Calculated properties

[r2SCAN meta-GGA] ZrNbN2 [P4/mmm], +3.38% shear deformation between [110] and [001]: lowest zone-centre optic mode frequency (negative when imaginary) = 133.2 cm-1
[r2SCAN meta-GGA] Sn2Pb3Si3 [Cmm2], -0.5% biaxial strain in the (001) plane: lowest zone-centre optic mode frequency (negative when imaginary) = 14.45 cm-1